First-principles data

We ran PBEsol on a film with its surfaces parallel to the (001) planes of CaIn2Ir4Sn4 (slab thickness of about 14 Å, indexed in the ordered cell, Sn atoms nearest the surface replaced with Si) and found that its electronic density of states near the Fermi level (within about 0.2 eV) is 0.479 states/eV per atom.
When CaCo6Sb4 (space group P-6m2) is calculated with SCAN+rVV10, the electronic density of states near the Fermi level (within about 0.4 eV) is 0.557 states/eV per atom, the spin polarization around the Fermi energy is -27.75 % and the maximum local spin moment is 1.260 μB.
We ran PBEsol+D3(BJ) on tetragonal potassium tetrahydridoborate (1 0 0) (7.0 Å thin film) and found that its calculated smallest direct gap is 5.524 eV.
We ran r2SCAN on a substitutional copper impurity at the iron site (Cu_Fe) in Sr2FeNiO6 (space group Fm-3m, no. 225) (1 in every 4 substituted) (remark: doubtful) and found that its spin polarization around the Fermi energy is -18.74 % and its net spin magnetization integrated over the cell is 13.12 μB.